CuSn2S4 (I41/amd), Ag substituting for Cu, 1 in 4 / OFR2 / near-Fermi-level density of states (DOS, window half-width ≈ 0.4 eV) 0.398 states/eV per atom